[DFT-r2SCAN] Co3Te8 (R-3): Curie temperature = 106 K
[DFT-r2SCAN] AgP2O6 (Cmcm), at 300 K: frequency below which heat is carried (50%) = 103 cm-1, frequency below which heat is carried (90%) = 380 cm-1
[DFT-r2SCAN] lanthanum aluminate (LaAlO3) (R-3c), V_O-mediated F_O diffusion, rhombohedral, 1+ charge state (remark: only the highest hops were relaxed with spin polarisation): migration barrier (at least along [0 1 0]) = 2.92 eV
[DFT-r2SCAN] FeVSb (P-3m1): electrons per atom (filled shells, V 3d) = 4.0, band centre from the Fermi level (filled shells, V 3d) = -1.83 eV, electrons per atom (filled shells, Fe 3d) = 6.9, band centre from the Fermi level (filled shells, Fe 3d) = -2.55 eV, electrons per atom (filled shells, Sb 5s) = 1.6, band centre from the Fermi level (filled shells, Sb 5s) = -10.81 eV